Formula; Symmetry; System; Theory; Result
Zn2W3O8; #186; start: r²SCAN; GW (G0W0@r2SCAN); computed band gap Eg 3.20 eV
Ag2CdGeS4(101) slab; #7; -; r2SCAN+rVV10; surface formation energy 0.54 J/m²
Sr21Gd2O24; P2/m; -; r²SCAN; "mass density 5.20 g/cm³; signed distance to the hull of all other phases (positive above) 19 meV atom⁻¹; cohesive energy 5.46 eV per atom"
Sr2Hg5In; #59; -; r²SCAN; "mass density 9.77 g/cm³; signed distance to the hull of all other phases (positive above) 23 meV atom⁻¹; cohesive energy 1.49 eV per atom; DOS at the Fermi level 0.47 per eV per atom"